DFT results

With DFT-HSE06, we obtain for Mn_Te in P2Te2O9 (Cc, no. 9) (position 4a, x/a = 0.03, y/b = 0.47, z/c = 0.06) a (+1/0) thermodynamic transition level above the valence band edge of 0.57 eV, a (+1/0) thermodynamic transition level below the conduction band edge of 4.50 eV, a (0/-1) thermodynamic transition level above the valence band edge of 1.18 eV, a (0/-1) thermodynamic transition level below the conduction band edge of 3.89 eV, a (-1/-2) thermodynamic transition level above the valence band edge of 2.84 eV and a (-1/-2) thermodynamic transition level below the conduction band edge of 2.23 eV. Calculations on Mo on V's site in zircon-type LuVO4 (I41/amd) with r2SCAN with HSE06 band edges (remark: further charges may be stable) yield an emission bandwidth at 300 K for hole capture by a center of charge 0 of 0.70 eV. With DFT-r2SCAN, we obtain for Mg on Ga's site next to a vacancy of O in β-Ga2O3 (C2/m) a binding energy of the complex ((Mg_Ga–V_O)[+1] formed from Mg_Ga[-1] + V_O[+2], > 0 is attractive) of 0.82 eV and a binding energy of the complex ((Mg_Ga–V_O)[-1] formed from Mg_Ga[-1] + V_O[0], > 0 is attractive) of 0.27 eV. Calculations on O vacancy in Dy2OS2 (P21/c) (in the growth that favours it most) with r2SCAN with HSE06 band edges (remark: further charges may be stable) yield a formation energy in the +2 charge state with the Fermi level at the valence band maximum of -2.83 eV, a formation energy in the +1 charge state with the Fermi level at the valence band maximum of -1.07 eV and a formation energy in the 0 charge state with the Fermi level at the valence band maximum of 1.55 eV.